Computed values

initially adsorbate-free β-Ga2O3(010) surface in a rearranged configuration, at an adsorbed HF loading of 0.7/nm², 1.37 nm² surface cell by rev-vdW-DF2//r2SCAN+rVV10 (remark: a rebuilt layer, which a real surface needn't reach) => vacuum potential energy step change from the unmodified surface, relative to the deep-slab potential -0.27 eV
Cl-covered InP(110) at a coverage of 16.3 Cl atoms/nm², starting from the clean surface, 1.47 nm² surface cell by rev-vdW-DF2//r2SCAN+rVV10 (remark: a rebuilt layer, which a real surface needn't reach; r2SCAN+rVV10 missed its lab check on level shifts) => vacuum potential energy step change from the unmodified surface, relative to the deep-slab potential 1.38 eV
α-cristobalite SiO2(101) with 4.9 single silanols per nm², after replacing 0.6 OH per nm² by Cl, 1.63 nm² cell by RPBE//r2SCAN+rVV10 => vacuum potential energy step change from the unmodified surface, relative to the deep-slab potential 0.08 eV
germanium (100) surface, initially bare with p(2×2) buckled dimers, after adsorption of 6.3 × 10¹⁴ HF molecules/cm², 1.28 nm² surface cell by HSE06//r2SCAN+rVV10 (remark: a rebuilt layer, which a real surface needn't reach; r2SCAN+rVV10 missed its lab check on level shifts) => vacuum potential energy step change from the unmodified surface, relative to the deep-slab potential 0.93 eV